Simulation summary

* HfCrAg (space group P4/nmm): HSE03 DOS near E_F (about ±0.2 eV) 0.435 states/eV per atom
* Cu8Ir (space group I4/mmm, tetragonal), uniaxial [110] strain of +1.5%: BEEF-vdW DOS near E_F (about ±0.2 eV) 0.456 states/eV per atom, E_strain 0.637 meV per atom, uniaxial stress (tension positive) 0.987 GPa
* Cu3Au-type InPt3, (111)-plane biaxial strain: +1.6%: r²SCAN DOS near E_F (about ±0.2 eV) 0.722 states/eV per atom, mean Fermi speed 4.143 10⁵ m/s, E_strain 7.825 meV per atom, mean in-plane stress (negative in compression) 4.706 GPa
* PtAl (space group C2/m): r2SCAN+rVV10 DOS near E_F (about ±0.2 eV) 0.173 states/eV per atom, mean Fermi speed 8.109 10⁵ m/s, directionally averaged bare plasma frequency 4.963 eV, directionally averaged resistivity–mean free path product 18.99 10⁻¹⁶ Ω m², total energy with respect to the P213 structure 76.03 meV per atom
* Ru3Ga (space group Fm-3m), on the lattice of Fe3Ga: r2SCAN-L DOS near E_F (about ±0.2 eV) 1.141 states/eV per atom, mean Fermi speed 2.145 10⁵ m/s
* Ag3Pt (space group Pm-3m, cubic): HSE12s DOS near E_F (about ±0.2 eV) 0.238 states/eV per atom, mean Fermi speed 11.70 10⁵ m/s
* ZnHfTi2 (space group I4/mmm, tetragonal): HSE DOS near E_F (about ±0.2 eV) 0.764 states/eV per atom, mean Fermi speed 2.567 10⁵ m/s
* AlMnO3 (space group R-3, rhombohedral): PBEsol+SOC (remark: not the ground state) DOS near E_F (about ±0.2 eV) 0.585 states/eV per atom, largest local magnetic moment (spin contribution) 3.661 Bohr magnetons, highest atom-resolved orbital moment m_L in absolute value 0.014 Bohr magnetons
* Zn4OTe3 (space group P-43m), +1.5% biaxial strain in the (001) plane: optB88-vdW (remark: doubtful) DOS near E_F (about ±0.2 eV) 0.255 states/eV per atom
* Au2Pt2Mo (space group P-3m1, trigonal), uniaxial [1-100] strain of +1%: vdW-DF3-opt1 DOS near E_F (about ±0.2 eV) 0.866 states/eV per atom, E_strain 0.605 meV per atom, uniaxial stress (tension positive) 1.158 GPa
* GaIn3Y4Se2 (space group Pm, monoclinic), under uniaxial strain of +2.4% in the [010] direction, other dimensions fixed: DFT-LDA DOS near E_F (about ±0.2 eV) 0.245 states/eV per atom
* GdYIr3Ga (space group R3m), at 8 GPa: HSE DOS near E_F (about ±0.2 eV) 0.341 states/eV per atom, spin polarisation in the vicinity of the Fermi level 7.53 %, largest local magnetic moment (spin contribution) 7.092 Bohr magnetons
* Pt (space group Fm-3m), +1% uniaxial strain along [001]: DFT-LDA DOS near E_F (about ±0.2 eV) 1.726 states/eV per atom, mean Fermi speed 4.449 10⁵ m/s, E_strain 0.786 meV per atom, uniaxial stress (tension positive) 1.704 GPa
* InTi3C (space group Cmmm, orthorhombic), in the unit cell of Ti3InN: r2SCAN+D3(BJ) DOS near E_F (about ±0.2 eV) 0.507 states/eV per atom
* InCu4Sc (space group F-43m, cubic): TM DOS near E_F (about ±0.2 eV) 0.109 states/eV per atom
* AuBe5-type Ni5Zr (space group F-43m, cubic): DFT-LDA DOS near E_F (about ±0.2 eV) 1.193 states/eV per atom, largest local magnetic moment (spin contribution) 0.000 Bohr magnetons
* TiHf3P4 (space group P3m1, trigonal), P = 7.5 GPa: BLYP DOS near E_F (about ±0.2 eV) 0.316 states/eV per atom
* Ru2Cu (space group P-6m2), on the lattice of Ru2Rh: GGA-PBEsol DOS near E_F (about ±0.2 eV) 0.862 states/eV per atom, spin polarisation in the vicinity of the Fermi level 0.81 %, largest local magnetic moment (spin contribution) 0.433 Bohr magnetons
* Cu5Ge (space group R32, rhombohedral), +2.4% (0001) biaxial strain, out-of-plane dimension fixed: WC DOS near E_F (about ±0.2 eV) 0.301 states/eV per atom
* Ir3Si (space group I4/mcm, tetragonal): r²SCAN DOS near E_F (about ±0.2 eV) 0.533 states/eV per atom, Voigt–Reuss–Hill shear modulus 108.4 GPa, Hill-averaged Young's modulus 292.7 GPa, C11 485.0 GPa, C12 230.4 GPa, C13 240.7 GPa
* GaAs (space group P63/mmc): GGA-PBEsol DOS near E_F (about ±0.2 eV) 0.422 states/eV per atom, mean Fermi speed 9.053 10⁵ m/s, energy difference ΔE with respect to the zincblende phase 298.6 meV per atom
* PdMn2Cr (space group Fm-3m, cubic): AM05 DOS near E_F (about ±0.2 eV) 2.722 states/eV per atom, mean Fermi speed 1.341 10⁵ m/s, spin polarisation in the vicinity of the Fermi level -0.21 %, largest local magnetic moment (spin contribution) 3.605 Bohr magnetons
* Pd3NbMg2 (space group P4/mmm, tetragonal): GGA-PBEsol DOS near E_F (about ±0.2 eV) 0.450 states/eV per atom, Voigt–Reuss–Hill shear modulus 62.74 GPa, Hill-averaged Young's modulus 162.6 GPa, C11 232.8 GPa, C12 71.18 GPa, C13 105.2 GPa
* Co7Mn (space group Fm-3m, cubic): HSE DOS near E_F (about ±0.2 eV) 0.351 states/eV per atom, spin polarisation in the vicinity of the Fermi level -29.97 %, largest local magnetic moment (spin contribution) 3.780 Bohr magnetons